r2SCAN+rVV10 predicts that ClF3 adsorbed on bare θ-TaN(0001), ending in Ta (coverage 1.12 per nm², reacted: split into Cl (on Ta) and 3 × F (on Ta), 3 Cl-F bonds opened) (remark: the surface is metastable, as it has a lower form) has a Σq_Bader over the original adsorbate atoms of -2.94 e and a change in work function on adsorption (ΔΦ) of -0.54 eV.